Simulation summary

NiAs-type MgTe (11-20) surface (space group P63/mmc), film 6.3 angstroms in thickness
functional: revTPSS
electron affinity: 4.33 eV

Al3AsSb2 (100) surface (space group I-4m2), film 6.4 angstroms in thickness
functional: HISS
electron affinity: 4.84 eV